monoclinic Zr$_4$N$_3$ (C2/m, no. 12), (001) surface, Zr-terminated, with N, Zr and N beneath; DFT (r2SCAN); vacuum work function 3.37 eV
orthorhombic TmNiB$_4$ (Pbam, no. 55), (100) surface, B-terminated, with TmNiB$_2$, B, B and TmNiB beneath; DFT (r2SCAN); vacuum work function 4.51 eV